Computed values

1. Ga2Hg2S3Te [No. 6]: r²SCAN average distance from the Hg site to the atoms in its nearest-neighbour shell 2.951 Å